formula; symmetry; system; method; remark; E_surf [J/m^2]
fluorite protactinium dioxide; -; (111) surface, 12.5 Å film; SevenNet-l3i5 (machine-learned potential); -; 0.9
Ni3GeSe4; I-42m; (100) surface, 13.4 Å film; DFT-PBEsol; -; 0.6
Co4LaCaP4; P4/mmm, No. 123; (101) surface, 10.6 Å film; DFT-r2SCAN; -; 1.4
Sn2Au; C2/c, No. 15; (001) surface, 10.7 Å film; DFT (LDA); doubtful: it includes the strain energy of another functional's geometry; 0.7
InGa3N2Sb2; R3m; (11-20) surface, 7.6 Å film; DFT-HSE06; doubtful: it includes the strain energy of another functional's geometry; 0.0
NaMg2InSe4; I-42m; (100) surface, 6.2 Å film; DFT-PBEsol; -; 0.6
Al5Ni2Ta; I4/mmm, No. 139; (100) surface, 3.9 Å film; DFT-HSE06; doubtful: it includes the strain energy of another functional's geometry; 1.9
Mg2V2O7; C2/m; (110) surface, 10.1 Å film; r2SCAN+D3(BJ); -; 0.8